Crystal & Space group & Case & Method & Remark & Magnetic moment [μ_B/atom] \\
\hline
FeCo2Al3 & P4/mmm & - & OFR2 & - & 0.1 \\
platinum monoboride & - & slab model of the (100) surface, about 8 Å thick, with Co for the outermost Pt & HSE & - & 0.5 \\
Cr2Sc2CSi2 & C2/m & (100)-oriented surface, 12.7 Å film & vdW-DF-cx & - & 0.3 \\
NiPdCo & C2/m & (100)-oriented surface, 21.3 Å film & GGA-PBEsol & - & 1.0 \\
CrTiZrN3 & I4mm & (110) surface, 6.5 Å film & r2SCAN+rVV10 & - & 0.5 \\
Zn2Au3Ti & P4/mmm & (110)-oriented surface, 10.8 Å film & r²SCAN & - & 0.2 \\
Ir2CaO6 & P-31m & (10-11)-oriented surface, 6.6 Å film & GGA-PBEsol & - & 0.0 \\
Ni2PtI9 & P3 & - & r²SCAN & - & 0.3 \\
ZnCo2Y & R3m & - & GGA-PBEsol & - & 0.5 \\
Cu4Ni4Rh & I4/mmm & (100)-oriented surface, 7.6 Å film & HSE & doubtful: the run may have ended in a false, metastable or unconverged electronic or spin state & 0.5 \\
VCs2F2Br4 & I4/mmm & - & LDA+U & - & 0.1 \\
Zn4FeSc5 & P4/mmm & (110)-oriented surface, 9.1 Å film & r²SCAN & - & 0.0 \\